At the r2SCAN level, PtNp (No. 63) shows a magnetic moment of 0.00 μB/atom. At the r²SCAN+rVV10 level, MgCeK2S4 (No. 10) shows a calculated band gap of 1.35 eV. At the r2SCAN level, YAu3F12 (R-3c) shows an electrons per atom (filled shells, Y 4d) of 0.9, a band centre from the valence band top (filled shells, Y 4d) of -4.05 eV, an electrons per atom (filled shells, Au 5d) of 8.6, a band centre from the valence band top (filled shells, Au 5d) of -2.75 eV, an electrons per atom (filled shells, F 2p) of 5.5 and a band centre from the valence band top (filled shells, F 2p) of -2.84 eV. At the r2SCAN level, GaCd2Ca3 (No. 164) shows an interband ε2 (3 eV) of 6.1 and an interband ε2 (5 eV) of 4.4. According to r²SCAN shifted to the HSE06 gap, BaCaGeO4 (P21/m) has an onset of direct absorption at 1 per μm of 5.55 eV, a calculated onset above band gap of 0.08 eV, an onset of direct absorption at 10 per μm of 6.69 eV, a direct absorption at 589 nm of 0.00 per μm and an efficiency of an ideal solar cell 0.5 μm thick by direct absorption of 0.0 %. According to r2SCAN, ordered Zr2.5Ti0.5Pd2 (No. 123) has a shear modulus of 34.2 GPa, a Young's modulus of 94.4 GPa, a Poisson ratio of 0.38, a density of 8.18 g/cm³, a hydrostatic bulk modulus of 130 GPa and a universal anisotropy index of 0.44. According to r2SCAN, RbLiOsO4 (I-4) has a formation energy of -1.49 eV/atom. According to HSE06, NiP2O7 (No. 5) has a calculated least direct gap of 1.37 eV.